First-principles data

When Al(CH3CH(CH2)CH3)2(dmap) adsorbed on Al/Cu-terminated θ-CuAl2(101) (dmap: 1-dimethylamino-2-propoxide) is calculated with optB88-vdW//rev-vdW-DF2 (remark: the same calculation in rev-vdW-DF2 missed its lab check on binding energies), the adsorption free energy in the harmonic approximation at 200 °C and 10 Pa is -0.39 eV, the adsorption free energy in the harmonic approximation at 300 °C and 10 Pa is -0.09 eV and the adsorption free energy in the harmonic approximation at 400 °C and 10 Pa is 0.21 eV.